{"formula": "Ca2CoNiIn4 intermetallic", "sg": "#38", "case": "on the lattice of Ca2NiAuIn4", "xc": "GGA-PBEsol", "lowest optical phonon at the zone centre (negative if imaginary) [cm⁻¹]": 71.46}